GaP [F-43m, cubic], 90-degree Shockley partial, Burgers vector 1/6⟨112⟩, line along ⟨110⟩, glide plane (111), core structure: glide set, with the double-period reconstruction, dipole array with cores 19 Å apart | r2SCAN (remark: not checked against measurements) | minimum Ga-P bond length at the Ga core 2.31 Å | max. Ga-P bond length, Ga core 2.51 Å | Ga-Ga bond length at the Ga core 2.46 Å